Heusler Ni2ZnGe, r2SCAN structure by PBEsol -> ρ₀λ product (constant mean free path approximation) 7.18 ×10⁻¹⁶ Ω m²
HfV2H4 (I41/a), r2SCAN structure by r2SCAN with spin–orbit coupling -> a-axis ρ₀λ figure of merit in the constant-mean-free-path approximation 13.2 ×10⁻¹⁶ Ω m², (ρ₀λ)_c, constant mean free path 18.3 ×10⁻¹⁶ Ω m², ρ·λ (constant-MFP model, with ρ taken as 3/Tr σ) 14.6 ×10⁻¹⁶ Ω m²
La3Ge3Cl2 (C2/m), r2SCAN structure, axes b < c < a by HSE06 (remark: without dispersion, so weakly bound layers or chains may lie too far apart) -> ρ·λ (constant-MFP model, with ρ taken as 3/Tr σ) 52.1 ×10⁻¹⁶ Ω m²
K2Hg7 (P-3m1), r2SCAN structure by r2SCAN -> a-axis ρ₀λ figure of merit in the constant-mean-free-path approximation 24.3 ×10⁻¹⁶ Ω m², (ρ₀λ)_c, constant mean free path 24.6 ×10⁻¹⁶ Ω m², ρ·λ (constant-MFP model, with ρ taken as 3/Tr σ) 24.4 ×10⁻¹⁶ Ω m²
LuNiP (P63/mmc), r2SCAN structure by LAK -> a-axis ρ₀λ figure of merit in the constant-mean-free-path approximation 16.4 ×10⁻¹⁶ Ω m², (ρ₀λ)_c, constant mean free path 15.9 ×10⁻¹⁶ Ω m², ρ·λ (constant-MFP model, with ρ taken as 3/Tr σ) 16.2 ×10⁻¹⁶ Ω m²
ReGa3 (P42/mnm), r2SCAN structure by HSE06 -> a-axis ρ₀λ figure of merit in the constant-mean-free-path approximation 34.8 ×10⁻¹⁶ Ω m², (ρ₀λ)_c, constant mean free path 29.0 ×10⁻¹⁶ Ω m², ρ·λ (constant-MFP model, with ρ taken as 3/Tr σ) 32.7 ×10⁻¹⁶ Ω m²
BaPt2Cd4 (P42/mnm), r2SCAN structure by PBEsol -> a-axis ρ₀λ figure of merit in the constant-mean-free-path approximation 20.5 ×10⁻¹⁶ Ω m², (ρ₀λ)_c, constant mean free path 13.2 ×10⁻¹⁶ Ω m², ρ·λ (constant-MFP model, with ρ taken as 3/Tr σ) 17.3 ×10⁻¹⁶ Ω m²
BaPd2P4 (I4/mmm), r2SCAN structure by r2SCAN -> a-axis ρ₀λ figure of merit in the constant-mean-free-path approximation 27.9 ×10⁻¹⁶ Ω m², (ρ₀λ)_c, constant mean free path 38.4 ×10⁻¹⁶ Ω m², ρ·λ (constant-MFP model, with ρ taken as 3/Tr σ) 30.7 ×10⁻¹⁶ Ω m²